{"formula": "Rb2Li2Zn2TeS3", "sg": "C2", "xc": "PBE0", "remark": "doubtful: it includes the strain energy of another functional's geometry", "enthalpy of mixing ΔH_mix from the I-4m2 end members RbLiZnTe2 and RbLiZnS2 [meV per atom]": 23.12}